Simulation summary

Q: What does r²SCAN+rVV10//rev-vdW-DF2 give for NH3 adlayer on the Co/Si-terminated CoSi2(110) surface (1.21 nm² cell) (remark: not checked against measurements; at best metastable in rev-vdW-DF2; a forced packing, past saturation; the program warned about an electronic state)?
A: The average adsorption energy per adsorbate at a coverage of 7.4 nm⁻² (negative if bound) is -0.27 eV.

Task: estimate the RPBE//rev-vdW-DF2 result for PF3 overlayer on Ru(0001) (1.02 nm² cell).
Answer: average adsorption energy per adsorbate at a coverage of 1.0 nm⁻² (negative if bound) -1.21 eV, average adsorption energy per adsorbate at a coverage of 2.0 nm⁻² (negative if bound) -1.19 eV, average adsorption energy per adsorbate at a coverage of 2.9 nm⁻² (negative if bound) -1.18 eV, average adsorption energy per adsorbate at a coverage of 3.9 nm⁻² (negative if bound) -1.15 eV, average adsorption energy per adsorbate at a coverage of 4.9 nm⁻² (negative if bound) -0.84 eV and average adsorption energy per adsorbate at a coverage of 5.9 nm⁻² (negative if bound) -0.47 eV

Task: estimate the optB88-vdW//rev-vdW-DF2 result for the CH3(ads) layer on hex-MoSi2(10-11) (Si-term.) (1.07 nm² cell) (remark: not checked against measurements; lies above a mixture of thinner and denser layers in rev-vdW-DF2).
Answer: average adsorption energy per adsorbate at a coverage of 7.5 nm⁻² (negative if bound) -2.18 eV

Task: estimate the rev-vdW-DF2 result for C6H6 adlayer on the N/Ti-terminated TiN(100) surface (1.34 nm² cell) (remark: not checked against measurements).
Answer: average adsorption energy per adsorbate at a coverage of 0.7 nm⁻² (negative if bound) -0.65 eV, average adsorption energy per adsorbate at a coverage of 1.5 nm⁻² (negative if bound) -0.66 eV, average adsorption energy per adsorbate at a coverage of 2.2 nm⁻² (negative if bound) -0.66 eV, average adsorption energy per adsorbate at a coverage of 3.0 nm⁻² (negative if bound) -0.62 eV and average adsorption energy per adsorbate at a coverage of 4.5 nm⁻² (negative if bound) -0.48 eV

Q: What does r²SCAN+rVV10//rev-vdW-DF2 give for NH3 overlayer on Mo(321) (1.11 nm² cell) (remark: a forced packing, past saturation)?
A: The average adsorption energy per adsorbate at a coverage of 10.8 nm⁻² (negative if bound) is -0.54 eV.

Task: estimate the RPBE//rev-vdW-DF2 result for C2H4 overlayer on Ir(111) (1.03 nm² cell) (remark: a forced packing, past saturation).
Answer: average adsorption energy per adsorbate at a coverage of 7.8 nm⁻² (negative if bound) 0.50 eV

Task: estimate the RPBE//rev-vdW-DF2 result for an adlayer of CO on Rh(211) (1.07 nm² cell).
Answer: average adsorption energy per adsorbate at a coverage of 0.9 nm⁻² (negative if bound) -1.75 eV, average adsorption energy per adsorbate at a coverage of 5.6 nm⁻² (negative if bound) -1.68 eV, average adsorption energy per adsorbate at a coverage of 7.5 nm⁻² (negative if bound) -1.60 eV, average adsorption energy per adsorbate at a coverage of 9.4 nm⁻² (negative if bound) -1.49 eV, average adsorption energy per adsorbate at a coverage of 11.2 nm⁻² (negative if bound) -1.34 eV and average adsorption energy per adsorbate at a coverage of 13.1 nm⁻² (negative if bound) -1.12 eV

Q: What does r²SCAN+rVV10//rev-vdW-DF2 give for AlCl adlayer on the Al/Ni-terminated NiAl(110) surface (0.94 nm² cell) (remark: not checked against measurements; a forced packing, past saturation)?
A: The average adsorption energy per adsorbate at a coverage of 12.8 nm⁻² (negative if bound) is -1.99 eV.

Task: estimate the optB88-vdW//rev-vdW-DF2 result for AlCl adlayer on the Al/Ir-terminated IrAl(110) surface (1.02 nm² cell) (remark: not checked against measurements).
Answer: average adsorption energy per adsorbate at a coverage of 1.0 nm⁻² (negative if bound) -3.25 eV, average adsorption energy per adsorbate at a coverage of 2.9 nm⁻² (negative if bound) -3.22 eV, average adsorption energy per adsorbate at a coverage of 3.9 nm⁻² (negative if bound) -3.23 eV, average adsorption energy per adsorbate at a coverage of 4.9 nm⁻² (negative if bound) -3.18 eV, average adsorption energy per adsorbate at a coverage of 5.9 nm⁻² (negative if bound) -3.13 eV and average adsorption energy per adsorbate at a coverage of 6.8 nm⁻² (negative if bound) -3.05 eV

Task: estimate the r²SCAN+rVV10//rev-vdW-DF2 result for an adlayer of NO on Al/Rh-terminated RhAl(110) (1.01 nm² cell) (remark: not checked against measurements).
Answer: average adsorption energy per adsorbate at a coverage of 1.0 nm⁻² (negative if bound) -1.60 eV, average adsorption energy per adsorbate at a coverage of 4.0 nm⁻² (negative if bound) -1.61 eV, average adsorption energy per adsorbate at a coverage of 5.9 nm⁻² (negative if bound) -1.58 eV, average adsorption energy per adsorbate at a coverage of 7.9 nm⁻² (negative if bound) -1.60 eV, average adsorption energy per adsorbate at a coverage of 11.9 nm⁻² (negative if bound) -1.39 eV and average adsorption energy per adsorbate at a coverage of 13.8 nm⁻² (negative if bound) -1.22 eV

Task: estimate the RPBE//rev-vdW-DF2 result for the NH3 adsorbate layer on the mixed Mo–N termination of β-Mo2N(001) (1.08 nm² cell) (remark: not checked against measurements; at best metastable in rev-vdW-DF2).
Answer: average adsorption energy per adsorbate at a coverage of 9.3 nm⁻² (negative if bound) -0.12 eV

Task: estimate the r²SCAN+rVV10//rev-vdW-DF2 result for an adlayer of tmeda on Al/Co-terminated CoAl(110) (1.6 nm² cell, tmeda: tetramethylethylenediamine) (remark: not checked against measurements; at best metastable in rev-vdW-DF2; the slab's lower magnetic state isn't used).
Answer: average adsorption energy per adsorbate at a coverage of 2.5 nm⁻² (negative if bound) -0.90 eV